DFT-PBEsol predicts that Ba<sub>2</sub>SrSnTe<sub>4</sub> in Amm2, #38 has an E<sub>mix</sub> (ref. Ba<sub>3</sub>SnTe<sub>4</sub> and Sr<sub>3</sub>SnTe<sub>4</sub>, both Pmm2) of 10.68 meV/atom.